Simulation summary

Calculations on Si2CGe (space group Pmn21) (+2.4% uniaxial strain along [010]) with LDA yield a volume of 14.3 Å³ per atom.

Calculations on tetragonal TiSiC$_2$ (space group P$\bar{4}$m2) (-0.5% [110] uniaxial strain) with PET-MAD-S 1.6 (machine-learned potential) yield an energy relative to the unstrained cell of 0.092 meV/atom and a uniaxial stress, positive in tension of -0.586 GPa.

With rVV10, we obtain for trigonal ZrAs$_2$O$_6$F$_2$ (space group P$\bar{3}$m1) (remark: without LO-TO splitting) a highest zone-center phonon of 951 cm⁻¹.

With SevenNet-l3i5 (machine-learned potential), we obtain for CaBiS2Cl (space group C2/m) a formation energy of -1.31 eV per atom.

Calculations on RbNaIn2Si2 (space group P4mm) with PBEsol yield a volume of 27.7 Å³ per atom.

Calculations on TiTaNbMo3 (space group Cmm2) with r2SCAN+rVV10 yield a formation energy of -0.08 eV per atom.

With rVV10, we obtain for SnS2 (space group R-3m) (-1.6% biaxial strain in the (0001) plane) a theoretical smallest direct gap of 1.408 eV. In the lab, unstrained SnS2 (CdI2 type (C6), P-3m1) shows a smallest direct gap of 2.88 eV (direct transition, optical absorption).

Calculations on tetragonal Pt$_2$AuZn$_3$ (space group P4/mmm) (at 3 gigapascals) with HISS yield a theoretical band gap of 0.00 eV.

Calculations on Mo6B3C (space group Amm2) with MS-B86bl yield a density of states within about 0.2 eV of the Fermi level of 0.484 states/eV per atom.

Calculations on monoclinic Sr$_2$CdB$_2$O$_6$ (space group C2/m) with PBEsol yield an electron effective mass of 0.45 electron masses.

Calculations on rhombohedral ordered In$_{0.6}$Al$_{0.4}$As (space group R3m) (at 2 gigapascals) with WC yield a theoretical smallest direct gap of 0.247 eV.

Calculations on tetragonal BaIr$_2$P$_2$ (space group I4/mmm) (same cell size and shape as BaIr$_2$As$_2$) with r²SCAN yield a density of states within about 0.2 eV of the Fermi level of 0.528 states/eV per atom, a Drude plasma energy (mean over directions) of 4.127 eV, a Drude plasma energy (in the basal plane) of 4.244 eV, a Drude plasma energy (along c) of 3.883 eV, a resistivity times mean free path, ρλ (mean over directions) of 15.85 10⁻¹⁶ Ω m² and a resistivity times mean free path, ρλ (in the basal plane) of 15.26 10⁻¹⁶ Ω m².